Calculated properties

InGaZnO4 (amorphous), O atom (neighbours Ga at 1.83 Å (which has 4 O), Zn at 2.04 Å (4 O), Zn at 2.11 Å (4 O), In at 2.33 Å (6 O); 2.58 Å from the defect) at interstitial H (charge 0; as H on metal; nearest metals Zn at 1.7 Å, Zn at 2.7 Å, Zn at 2.8 Å, Ga at 2.9 Å and Zn at 3.0 Å)
functional: r²SCAN
remark: a learned potential made the glass; this form is never the stable one in HSE06
spin-up minus spin-down s-electron count in the atomic PAW sphere: 0.003 electrons
p contribution to the atom's net spin in its projector augmented-wave (PAW) sphere: 0.056 electrons